We ran r2SCAN meta-GGA on YIn (Cmcm) and found that its bulk modulus K is 61 GPa.
When Cr1 Li1 Mn3 O8 (R3m, no. 160) is calculated with r2SCAN+U, the volume per atom is 10.4 Å^3/atom.
When KAg2PS4 (I-42m) is calculated with r2SCAN meta-GGA, the high-frequency dielectric constant ε_∞ (r2SCAN) is 5.47.
We ran r2SCAN meta-GGA on As1 I6 Rb2 Tl1 (Fm-3m, no. 225) and found that its heat of formation is -0.89 eV/atom.
We ran r2SCAN meta-GGA on NaMn2AsS (Amm2) and found that its maximum local moment m_max is 3.88 Bohr magnetons, its magnetisation μ_0M is 0.00 T and its energetic preference for ferromagnetism over the lowest-lying alternative ordering is -509 meV per magnetic atom.
We ran r2SCAN meta-GGA on Mg1 Pd2 Zr1 (Fm-3m, no. 225) and found that its bulk modulus K is 133 GPa.
We ran r2SCAN meta-GGA on KFeS2 (potassium dithioferrate) (C2/c, no. 15) and found that its ρ_calc is 2.64 g/cc, its decomposition energy (negative if stable) is -57 meV per atom and its E_coh is 3.90 eV/atom. As measured, it has a density of 2.563 g/cm³.
When Rb2Hg2PdCl8 (C2/m) is calculated with HSEsol, the magnetic moment is 0.00 μ_B/atom.